ZrN (Fm-3m), P trapped at a vacancy of N by PBEsol on rescaled r²SCAN geometries (remark: not checked against measurements) → log10 of the vacancy-to-host-atom ratio at which half of the phosphorus is trapped at 100 °C -77.1, log10 of the vacancy-to-host-atom ratio at which half of the phosphorus is trapped at 400 °C -42.5, log10 of the vacancy-to-host-atom ratio at which half of the phosphorus is trapped at 800 °C -26.4